Computed values

crystal; system; method; remark; ν̃_harm [cm^-1]; harmonic wavenumber ν̃ of the deuterated analogue (D instead of H) [cm^-1]
α-cristobalite SiO2(101) with 4.9 single silanols per nm²; "band of the O-H stretch of weakly hydrogen-bonded OH bonded to Hf and Si (mixed with the O-H stretch of hydrogen-bonded OH bonded to Si; one mode per cell) at the reacting site after the step O-HfCl3* + glycol → O-HfCl2(OCH2CH2OH)* + HCl (earlier: HfCl4 binds at O-H and loses Cl as HCl), 1.6 nm² cell"; r2SCAN+rVV10; "such values missed their lab check in r2SCAN+rVV10; the product may have lower forms"; 3667; 2669